[LDA] Fe3Ge in Pm-3m, (111) surface, 10.5 Å film: DOS near EF (about ±0.2 eV) = 0.721 states/eV per atom, spin polarisation near the Fermi level = -51.67 %, largest local magnetic moment (spin contribution) = 2.213 μ_B
[PBE] W, slab cut parallel to the (001) plane, thickness t ≈ 14 Å: DOS near EF (about ±0.2 eV) = 0.766 states/eV per atom
[PBEsol] RuNi in No. 123: DOS near EF (about ±0.2 eV) = 1.304 states/eV per atom, average electron speed at the Fermi level = 3.898 10⁵ m/s
[r2SCAN] rock-salt ZrN, (001) face, 11.4 Å slab: DOS near EF (about ±0.2 eV) = 0.329 states/eV per atom
[PBE+D3] AlCd in No. 166: DOS near EF (about ±0.2 eV) = 0.363 states/eV per atom
[PBEsol+D3] SnHgSe3 in No. 156, two-dimensional (2D) nanosheet, 2-layer stack: DOS near EF (about ±0.2 eV) = 0.434 states/eV per atom
[PBE+rVV10L] TiSnS2Se2 in C2/m, sheet, 2 layers: DOS near EF (about ±0.2 eV) = 0.237 states/eV per atom
[r²SCAN+SOC] TaW2N3 in P-6m2, (11-20) surface, 4.4 Å film: DOS near EF (about ±0.2 eV) = 0.636 states/eV per atom
[PBEsol] WSi2, slab cut parallel to the (001) plane, thickness t ≈ 12 Å: DOS near EF (about ±0.2 eV) = 0.523 states/eV per atom
[PBE] Si2CGe in No. 156, (11-20) face, 5.1 Å slab: DOS near EF (about ±0.2 eV) = 0.479 states/eV per atom
[PBE] SnEuN2 in No. 156 (remark: doubtful): DOS near EF (about ±0.2 eV) = 1.083 states/eV per atom, spin polarisation near the Fermi level = 88.96 %
[LDA] Al3Cu2 in No. 139, (101) face, 10.9 Å slab: DOS near EF (about ±0.2 eV) = 0.403 states/eV per atom